DFT results

[r2SCAN+rVV10] unsupported 5-cation-layer HfO₂ (100) slab cleaved from the cubic Fm-3m phase, unpassivated, symmetry enforced (remark: not checked against measurements; keeps its phase only while its symmetry is held): surface energy γ (mean of both faces) = 2.19 J/m², excess energy over the monoclinic bulk crystal (space group P21/c) = 898.8 meV per cation, excess energy over the most stable geometry identified for the same slab = 210 meV per cation, magnitude of the vacuum-level offset between the two faces = 0.00 eV
[one-shot HSE06 on r2SCAN+rVV10 orbitals and geometries] polar o-phase (Pca21) ZrO₂ (001) film with 2 layers of metal ions and vacuum on both sides, spontaneous polarization along c, positive termination takes up 1 OH⁻ and negative termination 1 H⁺, both per 27 Å² (remark: not checked against measurements; it may have no barrier to the lower form; only metastable): surface energy γ (mean of both faces, relative to the crystal and free H2O at 0 K) = 1.05 J/m², E_rel w.r.t. monoclinic P21/c bulk and H₂O(g) at 0 K = 935.1 meV per cation
[LDA on r2SCAN+rVV10 geometries] a free-standing (101) film of 8 cation layers cut from polar orthorhombic (Pca21) Hf0.5Zr0.5O2, polar axis c, Hf and Zr in alternate planes, with 1 H2O taken up on each face and 1 × (H⁺ taken off on the positive face and H⁺ added on the negative face) per 37 Å² cell (remark: not checked against measurements): surface energy γ (mean of both faces, relative to the crystal and free H2O at 0 K) = 0.91 J/m², E_rel w.r.t. monoclinic P21/c bulk and H₂O(g) at 0 K = 304.2 meV per cation, bulk energy of the parent phase with respect to monoclinic P21/c bulk = 43.3 meV per cation, ΔE_ads per cell for H₂O on the clean film (negative for exothermic adsorption) = -5.271 eV
[r2SCAN+rVV10] isolated slab of 6 cation layers cleaved from bulk Fm-3m fluorite CeO₂ parallel to (100), clean surface (remark: not checked against measurements): surface energy γ (mean of both faces) = 1.92 J/m², energy relative to the bulk cubic (fluorite, Fm-3m) phase = 588.0 meV per cation, magnitude of the vacuum-level offset between the two faces = 0.00 eV
[optB88-vdW//rev-vdW-DF2] PtSi (201) surface in Pnma, outer planes as cut: Pt/Si/Pt/Si at depths of 0.0/0.1/0.3/0.6 Å, axes: 5.7 × 3.6 × 6.0 Å (remark: not checked against measurements): surface energy γ = 1.35 J/m²
[r2SCAN on r2SCAN+rVV10 geometries] (110)-cut slab of B1-ZnO (Fm-3m) with 5 cationic layers and vacuum on both sides, clean surface (remark: not checked against measurements; unsure, as the film's gap is nearly or fully closed in r2SCAN+rVV10): surface energy γ (mean of both faces) = 1.80 J/m², total energy minus that of bulk wurtzite (B4, P63mc) = 780.0 meV per cation, magnitude of the vacuum-level offset between the two faces = 0.00 eV
[PBEsol on r2SCAN+rVV10 geometries] freestanding anatase (I41/amd) TiO₂ (101) slab with 6 cation layers, clean surface, 2×1 supercell (remark: not checked against measurements): surface energy γ (mean of both faces) = 0.60 J/m², magnitude of the vacuum-level offset between the two faces = 0.01 eV
[one-shot HSE06 on r2SCAN+rVV10 orbitals and geometries] (100)-cut slab of B1-AlN (Fm-3m) with 9 cationic layers and vacuum on both sides, clean surface (remark: not checked against measurements): surface energy γ (mean of both faces) = 1.49 J/m², total energy minus that of bulk wurtzite (B4, P63mc) = 481.9 meV per cation, energy of the crystal that it was cut from relative to the bulk wurtzite (P63mc) phase = 314.4 meV per cation